crystal, space group, system, theory, result
Al2 Ba1 O6 Zr1, "P2_1/c, monoclinic", -1.2% biaxial strain in the (001) plane, r2SCAN, longest distance from Zr to its first shell of neighbours 2.304 Å; strain normal to the (001) plane 1.182 %
Pd1 S2 Se1 Si1, "C2/m, monoclinic", -, rev-vdW-DF2, lattice constant a 14.19 Å; lattice constant b 3.454 Å; lattice constant c 9.287 Å; density 4.247 g/cm³; mean distance to the nearest neighbour 2.226 Å; β of the conventional cell 107.5 °
Pb2ZnSeTe2, I4/mmm, -, LDA, density of states within about 0.2 eV of the Fermi level 0.144 states/eV per atom
Bi1 S1 Sn1, "C2/m, monoclinic", at 6 GPa, rev-vdW-DF2, density of states within about 0.2 eV of the Fermi level 0.229 states/eV per atom